Computed values

A Ga-for-Ge substitution in ordered Ge₀.₅Si₀.₅S₂ [I-4] (1 of 5 replaced) was studied in DFT (PBE), where its lattice parameter a equals 5.661 angstrom, its c lattice constant equals 9.047 angstrom, its average distance from the dopant site to its 4 nearest neighbors equals 2.326 angstrom and its change in cell volume per atom equals -0.653 %.

Within PBE+D3(BJ), a free-standing 2D crystal of Bi₂Sb₄Te₉ [Cm] (layer number N = 1) is found to have a formation enthalpy of -0.1 eV atom⁻¹.

Si substituting for Ga in InGaAl2N4 [Pm] (1 in 4) was studied in revPBE+D3(BJ) (remark: doubtful: it includes the strain energy of another functional's geometry), where its substitutional energy equals -0.6 eV.

Within DFT (PBEsol), a Te-for-P substitution (next to 1 Al and 3 In) in AlIn₂P₂Sb [P3m1] (1 of 8 replaced) is found to have a N(E) within ~0.4 eV of EF of 0.179 states/eV per atom.

ordered Hf₀.₇₅Ti₀.₂₅O₂ [I-42m] was studied in SevenNet-0 (machine-learned potential) (remark: doubtful: the cell and its end members may not have kept one structure), where its ΔH_mix relative to HfO₂ (P42/nmc) and TiO₂ (P42/nmc) equals -32.80 meV per atom.

The (100) surface of TaNbO5 [Pmn21] (7.7 Å film) was studied in SevenNet-l3i5 (machine-learned potential), where its E_surf equals 0.6 J m⁻².

BGaInN₃ [P6₃/m] was studied in r2SCAN+rVV10 (remark: doubtful: it includes the strain energy of another functional's geometry), where its ΔH_mix relative to InB₂N₃ (P63/mcm) and InGa₂N₃ (P63/mcm) equals -8.120 meV per atom.

PdPtCd4MgZn [Fmm2] was studied in r2SCAN meta-GGA (remark: doubtful: it includes the strain energy of another functional's geometry), where its formation enthalpy equals -0.2 eV atom⁻¹.

Within DFT-LDA, a Sb-for-Cd substitution in ordered Zn₀.₇₅Cd₀.₂₅Te₀.₅Se₀.₅ [Cmm2] (1 of 4 replaced) is found to have a calculated largest spacing between adjacent energy levels near the Fermi level of 0.977 eV and a calculated highest occupied to lowest unoccupied eigenvalue gap of 0.000 eV.

TiOCl [Pmmn] was studied in rVV10, where its formation enthalpy equals -2.5 eV atom⁻¹. In experiments on it, the formation enthalpy is -184.2 kcal/mol (298 K).

Within DFT-LDA, a Se-for-P substitution (next to 3 Al and 1 In) in AlIn₂N₂P [P3m1] (1 of 6 replaced) is found to have a N(E) within ~0.4 eV of EF of 0.091 states/eV per atom.

Within DFT (PBE), a (10-10)-oriented surface of CdSe₃Zn₂ [P6₃mc] (7.1 Å thick film) is found to have a calculated lowest direct bandgap of 1.585 eV.

The (001) surface of rock-salt LiCl [Fm-3m] (12.7 Å film) was studied in revTPSS (remark: doubtful: it includes the strain energy of another functional's geometry), where its E_surf equals 0.1 J m⁻².

Within r2SCAN+D3(BJ), Si6ON7 [P1] (middle pair) (remark: doubtful: it includes the strain energy of another functional's geometry) is found to have an energy of the pair relative to the two isolated defects of -1.014 eV.

Within DFT (PBE), a neutral Sn vacancy defect (site 2 of 2) in ordered Mg₀.₅Zn₀.₅SnO₃ [R3] (40-atom simulation cell) is found to have a mean outward relaxation of the nearest neighbours around the defect of 0.240 angstrom and a maximum host-atom displacement of 0.493 angstrom.

Within DFT (PBE), a (10-10)-oriented surface of Al₃Ni₂Ti [P-3m1] (4.8 Å thick film) is found to have an E_surf of 1.4 J m⁻².

A (100)-oriented surface of NbO₄Ti [I-4m2] (5.9 Å thick film) was studied in DFT-LDA (remark: doubtful: it includes the strain energy of another functional's geometry), where its E_surf equals 1.1 J m⁻².

A Cl-for-Se substitution in a sheet of MoSSe (8.33% Cl-doped) was studied in DFT-LDA (remark: doubtful), where its work function Φ equals 4.1 eV.

The (001) surface of CuAuSn [I4/mmm] (12.8 Å film) was studied in PET-OMat-S (machine-learned potential), where its E_surf equals 0.6 J m⁻².

Within DFT (PBEsol), ordered Ba₀.₅Ca₀.₅WO₄ [I-4] is found to have a transverse sound velocity vt of the polycrystalline aggregate of 2.042 km s⁻¹ and a Debye temperature (elastic) of 278.5 K.

A neutral interstitial Li atom in anti-Ruddlesden-Popper Ca₄OSb₂ (vs. pure elements, 35 atoms/cell) was studied in r2SCAN meta-GGA, where its formation energy E_f equals 0.8 eV.

A La-for-Sr substitution in B₆Sr [Pm-3m] (1 of 8 replaced) was studied in SCAN (remark: doubtful: it includes the strain energy of another functional's geometry), where its substitutional energy equals -0.9 eV.

Within SevenNet-0 (machine-learned potential), a neutral Ge vacancy defect (site 3 of 3) in ordered Ge₀.₃Si₀.₇ [R3m] (silicon-rich, 30 atoms/cell) is found to have a formation energy E_f of 2.4 eV.

A free-standing 2D crystal of ordered Ta₀.₅Nb₀.₅WS₄ was studied in DFT (PBE), where its N(E) within ~0.4 eV of EF equals 0.420 states/eV per atom, its mean 2D Young's modulus equals 116.8 N/m and its alloy formation energy referenced to the corresponding NbWS₄ and TaWS₄ sheets equals -0.405 meV per atom.

A slab cut parallel to the (100) plane of F₄FeMg (~10 Å slab cut parallel to {110} of the tetragonal parent structure, with Br occupying the outermost F sites) was studied in revPBE, where its net spin moment equals 0.6 μB per atom.

Within PBE+D3(BJ), a (0001)-oriented surface of beta-N₄Si₃ [P6₃/m] (7.3 Å thick film) is found to have an ionization potential (IP) of 6.0 eV.

ordered KMgSb₀.₇₅As₀.₂₅ [I4mm] was studied in DFT (PBEsol), where its Voigt–Reuss–Hill shear modulus equals 16.04 GPa, its aggregate Young's modulus Y (VRH) equals 39.57 GPa, its highest Γ-point phonon frequency of the simulation cell equals 283.6 1/cm, its ΔH_mix relative to KMgAs (P4/nmm) and KMgSb (P4/nmm) equals 7.054 meV per atom, its Poisson's ratio νH in the Hill approximation equals 0.233 and its longitudinal acoustic velocity (polycrystalline average) equals 3.807 km s⁻¹.

Within PW91, NiO [R-3m] is found to have a maximum spin magnetic moment on a single atom of 1.365 μB. When NiO (R-3m) is measured, the ordered moment is 1.8 μB (NaCl type, rhombohedrally distorted, for Ni).

VOF [Pmmn] was studied in PBE+D3(BJ), where its average volume per atom equals 11 Å^3/atom.

A P-for-S substitution (site 3 of 7) in ordered SnS₁.₇₅Se₀.₂₅ [P3m1] (1 of 21 replaced) was studied in rev-vdW-DF2, where its total magnetization of the cell equals 1 μB and its maximum spin magnetic moment on a single atom equals 0.228 μB.

A (110)-oriented surface of CCr₂NNb₂ [P4mm] (4.3 Å thick film) was studied in DFT (PBEsol), where its work function Φ equals 4.0 eV.

A (111)-oriented surface of fcc Al (7.0 Å thick film) was studied in DFT (PBEsol), where its E_surf equals 1.0 J m⁻². Measurements on Al (Fm-3m) find a mean surface energy of 1.14 J/m² (at 23-32% of melting temperature, possibly oxidized surface, void annealing).